- Ge2OF2 [P-1]: r²SCAN+rVV10 net magnetic moment μ 0.0 μB per atom
- YMg3Pd2 [P6/mmm]: GGA-PBE net magnetic moment μ 0.0 μB per atom
- AgZn2InTe4 [I-4]: r²SCAN+rVV10 net magnetic moment μ 0.0 μB per atom
- Bi2TeO4Br2 [Imm2]: r²SCAN+rVV10 net magnetic moment μ 0.0 μB per atom
- tetragonal Nb4N3: r²SCAN net magnetic moment μ 0.0 μB per atom
- Sr2PtTl4In4 [P4/mmm]: r²SCAN net magnetic moment μ 0.0 μB per atom
- Na7Pd4As [P4/mmm]: r²SCAN net magnetic moment μ 0.0 μB per atom
- Pd2TiTe2 [I-42d]: GGA-PBEsol net magnetic moment μ 0.0 μB per atom
- Li4ZnN2 [R-3m]: r²SCAN net magnetic moment μ 0.0 μB per atom
- ThSbN [I4/mmm]: r²SCAN+rVV10 net magnetic moment μ 0.0 μB per atom
- Ni3CdIn2 [P6/mmm]: r²SCAN+rVV10 net magnetic moment μ 0.0 μB per atom
- BaCrTe2 [Pmmn]: r²SCAN+rVV10 net magnetic moment μ 1.0 μB per atom